{"formula": "CdSe", "sg": "P63mc", "case": "constrained to the CdS lattice", "xc": "PBEsol", "hole eff. mass (directional harmonic avg.) [m_e]": 0.174, "experiment": "unstrained CdSe (wurtzite, P63mc): hole mass 0.63 m_e (density-of-states, valence band v1)"}
{"formula": "LuYAl2O6", "sg": "R32", "xc": "MS2", "hole eff. mass (directional harmonic avg.) [m_e]": 0.905}
{"formula": "PbSc2Te4", "sg": "I-4m2", "case": "external pressure of 3 GPa", "xc": "PBEsol", "remark": "doubtful: the gap is so narrow that the bands may be inverted", "hole eff. mass (directional harmonic avg.) [m_e]": 0.511}
{"formula": "Hf2ZrGeO8", "sg": "R3m", "xc": "PBE", "hole eff. mass (directional harmonic avg.) [m_e]": 1.007}
{"formula": "SnO", "case": "2D sheet, uniaxial strain εxx = +3%, x ∥ shortest lattice vector", "xc": "PBEsol", "hole eff. mass (directional harmonic avg.) [m_e]": 2.744, "ΔE vs. the undeformed cell [meV per atom]": -0.482, "σ2D (uniaxial, tensile positive) [N/m]": -0.143}
{"formula": "LaTa3O9", "sg": "C2/m", "case": "+2% strain along [010], no Poisson relaxation", "xc": "r²SCAN", "remark": "doubtful", "hole eff. mass (directional harmonic avg.) [m_e]": 1.644}
{"formula": "Pb4ZnSe5", "sg": "I4/mmm", "xc": "LDA", "remark": "doubtful: the gap is so narrow that the bands may be inverted", "hole eff. mass (directional harmonic avg.) [m_e]": 0.294}
{"formula": "pyrargyrite Ag3SbS3", "sg": "R3c", "case": "biaxially strained by -0.8% in the (0001) plane", "xc": "PBEsol", "hole eff. mass (directional harmonic avg.) [m_e]": 0.422, "ΔE vs. the undeformed cell [meV per atom]": 0.210, "average in-plane normal stress (+ tensile, − compressive) [GPa]": -0.188}
{"formula": "ScInAlN3", "sg": "P3m1", "xc": "LDA", "hole eff. mass (directional harmonic avg.) [m_e]": 0.705}
{"formula": "Li2TaNbO6", "sg": "R3", "case": "external pressure of 7.5 GPa", "xc": "rev-vdW-DF2", "hole eff. mass (directional harmonic avg.) [m_e]": 1.676}
{"formula": "TiSiC2", "sg": "P3m1", "case": "+0.75% biaxial strain in the (0001) plane", "xc": "r2SCAN+rVV10", "hole eff. mass (directional harmonic avg.) [m_e]": 0.367, "ΔE vs. the undeformed cell [meV per atom]": 1.216, "average in-plane normal stress (+ tensile, − compressive) [GPa]": 2.349}
{"formula": "LaAlO3", "sg": "Imma", "case": "external pressure of 2 GPa", "xc": "PBEsol", "remark": "doubtful", "hole eff. mass (directional harmonic avg.) [m_e]": 1.545}
{"formula": "La2Zr2O7", "sg": "Fd-3m", "case": "under uniaxial strain of -1% in the [111] direction", "xc": "PBEsol", "remark": "doubtful", "hole eff. mass (directional harmonic avg.) [m_e]": 0.801}
{"formula": "ordered PbSe0.75Te0.25", "sg": "C2/m", "case": "biaxially strained by +0.75% in the (100) plane", "xc": "PBEsol", "remark": "doubtful: the gap is so narrow that the bands may be inverted", "hole eff. mass (directional harmonic avg.) [m_e]": 0.105}
{"formula": "Au2ZnHfS4", "sg": "I-42m", "xc": "BLYP", "remark": "doubtful", "hole eff. mass (directional harmonic avg.) [m_e]": 3.871}
{"formula": "LiBaGaP2", "sg": "I-4m2", "case": "under uniaxial strain of +2% in the [001] direction", "xc": "PBE+D3", "hole eff. mass (directional harmonic avg.) [m_e]": 0.247, "ΔE vs. the undeformed cell [meV per atom]": 2.087, "uniaxial stress (tension positive) [GPa]": 1.634}
{"formula": "LiGaBr4", "case": "sheet", "xc": "PBE", "hole eff. mass (directional harmonic avg.) [m_e]": 0.907}
{"formula": "HgGaSe2", "sg": "I-42m", "xc": "PBE", "remark": "doubtful: the gap is so narrow that the bands may be inverted", "hole eff. mass (directional harmonic avg.) [m_e]": 0.439}
{"formula": "ordered GeTe0.5Se0.5", "case": "2D sheet, uniaxial strain εxx = +1%, x ∥ shortest lattice vector", "xc": "LDA", "hole eff. mass (directional harmonic avg.) [m_e]": 0.284}
{"formula": "ordered Mg0.375Zn0.625O", "sg": "Pm", "case": "under uniaxial strain of +2% in the [001] direction", "xc": "LDA", "hole eff. mass (directional harmonic avg.) [m_e]": 0.712, "ΔE vs. the undeformed cell [meV per atom]": 1.636, "uniaxial stress (tension positive) [GPa]": 2.407}
{"formula": "AsSbSTe2", "case": "2D sheet, under an in-plane biaxial strain of +3%", "xc": "LAK", "hole eff. mass (directional harmonic avg.) [m_e]": 0.555, "ΔE vs. the undeformed cell [meV per atom]": 14.02, "average in-plane stress σ2D (+ tensile, − compressive) [N/m]": 2.410}
{"formula": "ScInAl2O6", "sg": "R3", "case": "biaxially strained by -2% in the (0001) plane", "xc": "PBE", "remark": "doubtful", "hole eff. mass (directional harmonic avg.) [m_e]": 2.140}
{"formula": "KTaO3", "sg": "Pm-3m", "xc": "r²SCAN", "remark": "doubtful", "hole eff. mass (directional harmonic avg.) [m_e]": 1.472}
{"formula": "CdHgBe3Se5", "sg": "Imm2", "case": "-1.2% uniaxial strain along [100]", "xc": "PBE", "hole eff. mass (directional harmonic avg.) [m_e]": 0.301, "ΔE vs. the undeformed cell [meV per atom]": 0.807, "uniaxial stress (tension positive) [GPa]": -0.994}
{"formula": "Ca2Zn3O5", "sg": "R3m", "xc": "LDA", "hole eff. mass (directional harmonic avg.) [m_e]": 0.957}
{"formula": "ordered GaP0.5As0.5", "sg": "Cm", "xc": "PBEsol", "hole eff. mass (directional harmonic avg.) [m_e]": 0.144}
{"formula": "GaAl3AsSb3", "sg": "Cm", "case": "biaxially strained by +2% in the (100) plane", "xc": "GLLB-SC", "hole eff. mass (directional harmonic avg.) [m_e]": 0.156}
{"formula": "Bi2InGaO6", "sg": "P-6m2", "xc": "r²SCAN", "hole eff. mass (directional harmonic avg.) [m_e]": 1.311}
{"formula": "AlN", "sg": "P63/mmc", "xc": "LDA", "hole eff. mass (directional harmonic avg.) [m_e]": 1.881}
{"formula": "BiSbI6", "case": "2D sheet", "xc": "PBE", "hole eff. mass (directional harmonic avg.) [m_e]": 2.716}
{"formula": "InGa5Al2As8", "sg": "Cm", "xc": "PBEsol", "hole eff. mass (directional harmonic avg.) [m_e]": 0.096}
{"formula": "ordered Cd0.8Zn0.2Se", "sg": "I-4m2", "xc": "mBJ", "hole eff. mass (directional harmonic avg.) [m_e]": 0.413}